Simulation summary

SnIrSSe<sub>3</sub> (Pm, monoclinic); BEEF-vdW; E<sub>f</sub>: -0.32 eV atom⁻¹
MAX-phase V<sub>2</sub>GaC, +2% biaxial strain in (0001), no Poisson relaxation; TASK; calculated band gap E<sub>g</sub>: 0.00 eV
Ca2AgCuAs2 (P-6m2); HSE06; calculated minimum vertical band gap: 0.669 eV
CoFe<sub>4</sub>Ni<sub>3</sub> (C2, monoclinic); r²SCAN; magnetic moment per atom: 1.93 μB per atom
chalcopyrite CdSiAs2 (I-42d), -2% uniaxial strain along [001]; AM05; calculated band gap E<sub>g</sub>: 0.61 eV [measured: unstrained CdSiAs2 (chalcopyrite, I-42d): band gap 1.55 eV]
V8Ga4BC3 (R3m), +1.6% biaxial strain in the (0001) plane; r²SCAN; calculated band gap E<sub>g</sub>: 0.00 eV
ScPtAu<sub>2</sub> (P4/mmm, tetragonal), at the lattice parameters of ScPtPd<sub>2</sub>; HSE06; calculated band gap E<sub>g</sub>: 0.00 eV
C<sub>4</sub>H<sub>4</sub>GaI<sub>3</sub>N<sub>2</sub> (P-1, triclinic), -3.6% biaxial strain in (010), no Poisson relaxation; r2SCAN+D3(BJ) (remark: doubtful); hole conductivity effective mass (directional harmonic mean): 1.620 m0
D03 Fe<sub>3</sub>Si, +1.2% [001] uniaxial strain; LDA; magnetic moment per atom: 1.03 μB per atom [measured: unstrained Fe3Si (D0_3 (AlFe3 type), Fm-3m): saturation moment per atom 1.21 μB (6.5 K)]
LiYI<sub>4</sub> (C2/m, monoclinic); rev-vdW-DF2; electron effective mass m*: 0.77 m0
Sc4RhCo2Cd (R-3m); r²SCAN; density: 6.047 g/cm³; average distance from each atom to its closest neighbor: 2.743 Å; unit-cell parameter a: 4.627 Å; cell length c: 22.79 Å; mean Cd-site bond distance (CN = 8): 2.912 Å
Ag<sub>3</sub>BiSe<sub>4</sub> (P-43m, cubic); r²SCAN; near-Fermi-level density of states (DOS, window half-width ≈ 0.2 eV): 0.557 states/eV per atom; polycrystalline shear modulus in the Voigt-Reuss-Hill approximation: 8.94 GPa; Hill-averaged Young's modulus: 25.33 GPa; elastic tensor component C<sub>11</sub>: 56.82 GPa; elastic tensor component C<sub>12</sub>: 46.94 GPa; elastic tensor component C<sub>44</sub>: 13.30 GPa
CoSnCl<sub>6</sub> (R-3, rhombohedral); N12 (remark: doubtful); hole conductivity effective mass (directional harmonic mean): 3.707 m0
gahnite (ZnAl<sub>2</sub>O<sub>4</sub>), +1.2% (111) biaxial strain; GGA-PBEsol; hole conductivity effective mass (directional harmonic mean): 0.883 m0; E<sub>strained</sub> − E<sub>unstrained</sub>: 3.447 meV per atom; average in-plane stress (tensile positive): 5.000 GPa
ordered In<sub>0.6</sub>Al<sub>0.4</sub>As<sub>0.2</sub>Sb<sub>0.8</sub> (Imm2, orthorhombic), at the lattice parameters of In<sub>3</sub>Ga<sub>2</sub>AsSb<sub>4</sub>; HSE06; calculated minimum vertical band gap: 0.788 eV; median optical transition energy: 3.860 eV
Pd3In (Pm-3m), +0.8% uniaxial strain along [111]; SevenNet-l3i5 (machine-learned potential); atomic volume: 16.6 Å^3/atom